PBEsol run on (11-20) GeNiSr2 surface (R3m), 8.4 Å film finished: work function = 2.85 eV